{"compound": "Al₅Sb₃Te₃", "space_group": "No. 25", "method": "r²SCAN", "hole mass (harmonic mean over directions) [m_e]": 0.729}
{"compound": "WMo₂STe₄Se", "space_group": "No. 8", "method": "rVV10", "hole mass (harmonic mean over directions) [m_e]": 1.294, "shear modulus (Hill average) [GPa]": 23.82, "Young's modulus (Hill average) [GPa]": 59.54, "highest zone-centre vibration of the computed cell [cm⁻¹]": 347.1, "energy of mixing from WMo2SSe5 and WMo2STe5 in the Cm structure [meV/atom]": 6.863, "Poisson's ratio (Hill average)": 0.250}
{"compound": "Na₂PbCl₆", "space_group": "No. 164", "method": "HISS+SOC", "remark": "doubtful", "hole mass (harmonic mean over directions) [m_e]": 1.768}
{"compound": "LiGaC", "space_group": "No. 216", "method": "SCAN", "hole mass (harmonic mean over directions) [m_e]": 0.260}